derived from the RPA on formation and cohesion (on PBEsol's orbitals) run on Cr1 Li4 N3 (#64) finished: formation energy per N atom by the RPA = -1.80 eV
derived from the RPA on formation and cohesion (on PBEsol's orbitals) run on magnesium silicon nitride (MgSiN2) (#166) finished: formation energy per N atom by the RPA = -2.03 eV